First-principles data

At the HSE06 level, a Ga vacancy with added 3 H near the interface of amorphous SiO2 on amorphous InGaZnO4 (model 2) (2.4 Å from interface 1 on the amorphous InGaZnO4 side) (remark: one site in one model; this method missed its lab check) shows a 17O isotropic hyperfine interaction at the main spin-bearing atom, charge state +4 of -42.5 MHz.